First-principles data

K<sub>2</sub>GeSe<sub>3</sub> [P-1], (111) slab | r2SCAN+rVV10 (remark: perhaps lowered by a distortion) | surface energy σ 0.2 J/m^2
InHgAg<sub>6</sub> [Amm2], (104) slab | r2SCAN | surface energy σ 0.8 J/m^2
Ti<sub>2</sub>Zr [P6/mmm], (11-20) slab | r2SCAN+rVV10 | surface energy σ 2.2 J/m^2
NaGa2Ge2 [Imm2], (001) surface | r2SCAN+rVV10 | surface energy σ 0.8 J/m^2